First-principles data

## Al-doped monoclinic HfO₂ (P21/c) with Al on 12.5% of cation sites and charge-compensating vacancies on 3.12% of O sites, coherent with the (001) plane of the polar phase at +2% biaxial strain, in its own most stable orientation, one SQS supercell (Hf₂₈Al₄O₆₂)
HSE06 on r2SCAN+rVV10 geometries results
remark: not checked against measurements
theoretical band gap E_g (counting any defect levels): 5.35 eV